crystal & case & theory & remark & energy change from the stoichiometric interface (relative to N2 at 0 K, uncorrected) [eV per N added] \\
\hline
a shorted capacitor of wurtzite Al0.67Sc0.33N (0001) between Pt(111) electrodes & 8 cation planes thick, ordered alloy with zigzag chains of the rarer cation, fcc Pt strained to fit the film, single domain, with 1 N added for each outermost cation at its top interface, polarized toward the top interface & spin-polarized r2SCAN+rVV10 on geometries relaxed without spin & not checked against measurements; includes any change in the interface's reconstruction & 0.66 \\
shorted MIM capacitor with a wurtzite Al$_{0.67}$Sc$_{0.33}$N(0001) dielectric and Al(111) electrodes & 8 cation planes thick, ordered alloy with zigzag chains of the rarer cation, fcc Al strained to fit the film, abrupt single-domain model, with 2/3 N added for each outermost cation at its top interface, polarized away from the top interface & r2SCAN+rVV10 & not checked against measurements; an electrode reconstructed; an electrode reconstructed in the reference capacitor; includes any change in the interface's reconstruction & -2.73 \\